DFT results

CeHf7O16 (P1) | r2SCAN meta-GGA | spontaneous electric polarisation (Ps): 46.8 μC cm⁻² | upper-bound estimate of the polarization reversal barrier Eb: 53.9 meV atom⁻¹ | upper bound to the double-well depth of the polar distortion: 49.4 meV atom⁻¹ | upper limit of the intrinsic coercive field: 67.5 MV/cm | E_nonpolar − E_polar: 49.4 meV atom⁻¹
MgCdSe2 (P3m1) | r2SCAN+rVV10 | spontaneous electric polarisation (Ps): 49.9 μC cm⁻² | upper-bound estimate of the polarization reversal barrier Eb: 78.1 meV atom⁻¹ | upper bound to the double-well depth of the polar distortion: 78.1 meV atom⁻¹ | upper limit of the intrinsic coercive field: 25.1 MV/cm | E_nonpolar − E_polar: 78.1 meV atom⁻¹
Mg2GaVN4 (Pmn21) | r2SCAN meta-GGA | spontaneous electric polarisation (Ps): 125 μC cm⁻² | upper-bound estimate of the polarization reversal barrier Eb: 135 meV atom⁻¹ | upper bound to the double-well depth of the polar distortion: 135 meV atom⁻¹ | upper limit of the intrinsic coercive field: 29.7 MV/cm | E_nonpolar − E_polar: 135 meV atom⁻¹
hexagonal LiZnSb (P63mc) | r2SCAN meta-GGA | spontaneous electric polarisation (Ps): 54.4 μC cm⁻² | upper-bound estimate of the polarization reversal barrier Eb: 106 meV atom⁻¹ | upper bound to the double-well depth of the polar distortion: 106 meV atom⁻¹ | upper limit of the intrinsic coercive field: 20.8 MV/cm | E_nonpolar − E_polar: 106 meV atom⁻¹
HgGeSe (Pmn2_1) | r2SCAN+rVV10 | spontaneous electric polarisation (Ps): 31.3 μC cm⁻² | upper-bound estimate of the polarization reversal barrier Eb: 29.5 meV atom⁻¹ | upper bound to the double-well depth of the polar distortion: 7.7 meV atom⁻¹ | upper limit of the intrinsic coercive field: 10.0 MV/cm | E_nonpolar − E_polar: 29.5 meV atom⁻¹
CaB2N2H10 (calcium amidoborane) (C2) | r2SCAN+rVV10 | spontaneous electric polarisation (Ps): 2.4 μC cm⁻² | upper-bound estimate of the polarization reversal barrier Eb: 7.5 meV atom⁻¹ | upper bound to the double-well depth of the polar distortion: 7.5 meV atom⁻¹ | upper limit of the intrinsic coercive field: 106 MV/cm | E_nonpolar − E_polar: 7.5 meV atom⁻¹
β-bismuth(III) fluoride | r2SCAN meta-GGA | spontaneous electric polarisation (Ps): 0.0 μC cm⁻²
NaScF4 (sodium tetrafluoroscandate) (P3_1) | r2SCAN meta-GGA | spontaneous electric polarisation (Ps): 4.0 μC cm⁻² | upper-bound estimate of the polarization reversal barrier Eb: 2.2 meV atom⁻¹ | upper bound to the double-well depth of the polar distortion: 2.2 meV atom⁻¹ | upper limit of the intrinsic coercive field: 11.4 MV/cm | E_nonpolar − E_polar: 2.2 meV atom⁻¹
Y4O4Se3 (Amm2) | r2SCAN meta-GGA | spontaneous electric polarisation (Ps): 4.3 μC cm⁻² | upper-bound estimate of the polarization reversal barrier Eb: 4.3 meV atom⁻¹ | upper bound to the double-well depth of the polar distortion: 4.3 meV atom⁻¹ | upper limit of the intrinsic coercive field: 16.6 MV/cm | E_nonpolar − E_polar: 4.3 meV atom⁻¹
MoF4 (P1) | r2SCAN+U+rVV10 | spontaneous electric polarisation (Ps): 34.4 μC cm⁻²
Ca2MnWN4 (Pmn2_1) | r2SCAN meta-GGA | spontaneous electric polarisation (Ps): 93.5 μC cm⁻² | upper-bound estimate of the polarization reversal barrier Eb: 148 meV atom⁻¹ | upper bound to the double-well depth of the polar distortion: 148 meV atom⁻¹ | upper limit of the intrinsic coercive field: 34.0 MV/cm | E_nonpolar − E_polar: 148 meV atom⁻¹
LiNbO3-type LiUO3 | r2SCAN+U | spontaneous electric polarisation (Ps): 10.0 μC cm⁻² | upper-bound estimate of the polarization reversal barrier Eb: 0.2 meV atom⁻¹